DFT results

r2SCAN gives ZnBa₂B₆O₁₂ (P1̄, No. 2) an electron occupation of the 2p subshell per oxygen atom of 5.0 and a centroid of the occupied O 2p PDOS (E_VBM = 0) of -3.27 eV. r2SCAN+rVV10 predicts that Rb2Li2CeTe4 (C2/m) has an electron occupation of the 4p subshell per rubidium atom of 6.0, a centroid of the occupied Rb 4p PDOS (E_VBM = 0) of -10.79 eV, an electron occupation of the 5d subshell per cerium atom of 2.2, an electron occupation of the 4f subshell per cerium atom of 1.1, a centroid of the occupied Ce 4f PDOS (E_VBM = 0) of -0.48 eV and an electron occupation of the 5s subshell per tellurium atom of 1.7. r2SCAN+rVV10 gives PmTlSiS₄ (P2₁/m, No. 11) an electron occupation of the 6s subshell per thallium atom of 1.9, a centroid of the occupied Tl 6s PDOS (E_VBM = 0) of -3.55 eV, an electron occupation of the 6p subshell per thallium atom of 0.8, an electron occupation of the 5d subshell per promethium atom of 1.7, an electron occupation of the 3p subshell per silicon atom of 2.2 and an electron occupation of the 3p subshell per sulfur atom of 4.7. r2SCAN+rVV10 gives C₁₁H₆ClN₄O₃Re (P1̄, No. 2) an electron occupation of the 5d subshell per rhenium atom of 5.7, a centroid of the occupied Re 5d PDOS (E_VBM = 0) of -2.15 eV, an electron occupation of the 2p subshell per carbon atom of 2.4, a centroid of the occupied C 2p PDOS (E_VBM = 0) of -5.79 eV, an electron occupation of the 2p subshell per oxygen atom of 4.4 and a centroid of the occupied O 2p PDOS (E_VBM = 0) of -5.62 eV. r2SCAN+rVV10 predicts that AcCsGeS₄ (P2₁/m, No. 11) has an electron occupation of the 5p subshell per cesium atom of 6.0, a centroid of the occupied Cs 5p PDOS (E_VBM = 0) of -7.37 eV, an electron occupation of the 6d subshell per actinium atom of 1.7, an electron occupation of the 5f subshell per actinium atom of 0.5, a centroid of the occupied Ac 5f PDOS (E_VBM = 0) of -2.94 eV and an electron occupation of the 4s subshell per germanium atom of 1.1. r2SCAN+rVV10 predicts that TlCl4 (C2/m) has an electron occupation of the 6s subshell per thallium atom of 1.0, a centroid of the occupied Tl 6s PDOS (E_VBM = 0) of -6.13 eV, an electron occupation of the 6p subshell per thallium atom of 1.3, an electron occupation of the 3p subshell per chlorine atom of 5.2 and a centroid of the occupied Cl 3p PDOS (E_VBM = 0) of -1.96 eV. r2SCAN+U predicts that VCuAgO₄ (I4̄, No. 82) has an electron occupation of the 2p subshell per oxygen atom of 4.9 and a centroid of the occupied O 2p PDOS (E_VBM = 0) of -3.40 eV. r2SCAN predicts that ScBi₃O₆ (R3̄, No. 148) has an electron occupation of the 6s subshell per bismuth atom of 1.7, a centroid of the occupied Bi 6s PDOS (E_VBM = 0) of -8.25 eV, an electron occupation of the 6p subshell per bismuth atom of 1.4, a centroid of the occupied Bi 6p PDOS (E_VBM = 0) of -3.67 eV, an electron occupation of the 3d subshell per scandium atom of 1.2 and a centroid of the occupied Sc 3d PDOS (E_VBM = 0) of -2.97 eV.